First-principles data

At the DFT-PBEsol level, Tc$_5$Ba$_6$O$_{18}$ (R$\bar{3}$m) shows a modulus of elasticity in shear of 70 GPa and a modulus of elasticity in tension of 181 GPa.

According to r2SCAN+U, WFe$_3$O$_6$ (R$\bar{3}$) has a crystal density of 6.50 g/cm^3 and a decomposition energy ΔE$_d$ (compound minus competing phases) of 53 meV atom⁻¹.

According to r2SCAN+rVV10, Bi$_2$Zr (Pnnm) (non-spin-polarized) has a cell volume per atom of 26.9 Å³ per atom.

At the DFT-r2SCAN level, Ga$_4$Ni$_3$V$_{12}$N$_4$S (R3) shows a compression modulus of 229 GPa.

At the DFT-PBEsol level, ZrN (P63/mmc) shows a modulus of elasticity in shear of 127.7 GPa and a modulus of elasticity in tension of 326 GPa. In experiments on ZrN (fcc, Fm-3m), the Young's modulus is 510 GPa. In experiments on ZrN (rock salt, Fm-3m), the shear modulus is 153 GPa (average shear modulus).

At the r2SCAN+U level, CrF$_3$ (Pnma) shows a net spin moment of 0.00 μB/atom.

At the r2SCAN+U+rVV10 level, Sn$_2$NiO$_5$ (Pm) shows a max. atomic moment of 1.67 μB, a volume magnetization μ$_{0M}$ of 0.00 T and a FM stabilisation energy against the most favourable competing order of -2 meV per magnetic atom.

According to DFT-r2SCAN, CdCuO$_2$ (I4$_1$/amd) has a formation enthalpy of -0.93 eV atom⁻¹.

At the DFT-r2SCAN level, Co3Ni4 (I4/mmm) shows a stabilisation energy of spiral magnetic order with respect to the lowest-energy collinear order of 0.0 meV per magnetic atom, a departure from collinearity between the closest mutually rotated neighbouring moments in the spiral of 0.00 ° and a twist rate of the spin spiral of 0 ° per nm.

According to DFT-r2SCAN, the (100) face of InLuF$_6$ (Fm$\bar{3}$m) (remark: may be polar) has an E$_{surf}$ of 1.58 J m⁻².

At the DFT-r2SCAN level, ScPt3Al (Cmmm) shows a net spin moment of 0.00 μB/atom.

At the r2SCAN+U+rVV10 level, CuCoO$_5$As (P$\bar{1}$) shows a cell volume per atom of 11.8 Å³ per atom.